We ran HSE06 ΔSCF on r²SCAN+rVV10 geometries on a C atom (in a molecule with no bond to the surface; bonded to 3 H and C; one of 4 alike) of intact adsorbed SiH3(NiPr2) on α-cristobalite SiO2(101) with 4.9 Q³ silanols/nm² (at a coverage of 0.61/nm²) (remark: not checked against measurements) and found that its C 1s binding energy shift relative to C bonded to 3 H and C in gas-phase SiH3(NiPr2) is -0.02 eV.